Calculated properties

rev-vdW-DF2 predicts that subsurface C_i below TiN(100) (1.4 C atoms/nm², most stable site 2.15 to 4.3 Å deep) (remark: a host atom moved far off its site) has a vibrational frequency of C in the fixed host (lowest of three modes) of 457 cm⁻¹, a vibrational frequency of C in the fixed host (middle of three modes) of 563 cm⁻¹ and a vibrational frequency of C in the fixed host (highest of three modes) of 903 cm⁻¹.